Simulation summary

Formula, System, Theory, Remark, Segregation energy from the same sort of site in bulk RuAl (negative if bound) (most stable site) [eV]
Ru occupying the Al sublattice at the Σ9 (221)[1-10] symmetric tilt boundary of CsCl-structured RuAl, 1.25 solutes per nm² of boundary, RPBE, not checked against measurements, -0.44